Calculated properties

BeCu$_2$GeS$_4$ (I$\bar{4}$2m) was studied in AFQMC on cohesion (with the RPA's size correction), where its AFQMC cohesive energy equals 4.005 eV per atom and its fraction of the cohesive energy due to electron correlation equals 45 %. Within AFQMC on cohesion (with the RPA's size correction), InMg$_2$O$_6$Sb (R3) is found to have an AFQMC cohesive energy of 4.763 eV per atom and a fraction of the cohesive energy due to electron correlation of 41 %. Within AFQMC on cohesion (with the RPA's size correction), Li2ZnGeO4 (Pc) is found to have an AFQMC cohesive energy of 4.563 eV per atom and a fraction of the cohesive energy due to electron correlation of 36 %. Within AFQMC on cohesion (with the RPA's size correction), Rb2HgSnSe4 (I-42m) is found to have an AFQMC cohesive energy of 2.86 eV per atom and a fraction of the cohesive energy due to electron correlation of 45 %. antiperovskite NSbSr$_3$ (Pm$\bar{3}$m) was studied in AFQMC on cohesion (with the RPA's size correction), where its AFQMC cohesive energy equals 3.59 eV per atom and its fraction of the cohesive energy due to electron correlation equals 46.9 %. BaICl (Pnma) was studied in AFQMC on cohesion (with the RPA's size correction), where its AFQMC cohesive energy equals 4.023 eV per atom and its fraction of the cohesive energy due to electron correlation equals 24 %. Experiment gives MgO (Fm-3m) a cohesive energy of 991 kJ/mol (0 K, from formation enthalpies). MgO (Fm-3m) was studied in AFQMC on cohesion (with the RPA's size correction), where its AFQMC cohesive energy equals 5.18 eV per atom and its fraction of the cohesive energy due to electron correlation equals 30.1 %. CdLi$_2$O$_2$ (P$\bar{3}$m1) was studied in AFQMC on cohesion (with the RPA's size correction), where its AFQMC cohesive energy equals 3.71 eV per atom and its fraction of the cohesive energy due to electron correlation equals 41 %.